Simulation summary

Formula & Symmetry & Case & Method & Density of states within about 0.4 eV of the Fermi level [states/eV per atom] \\
\hline
GaZn3Pt4Ca2 & P-4m2 & neutral interstitial Ca (Ca_i), 30-atom host supercell & HSE12s & 0.280 \\
Ru2SrP2 & I4/mmm & neutral antisite Ru on the P sublattice (Ru_P), 25-atom host supercell & GGA-PBEsol & 0.623 \\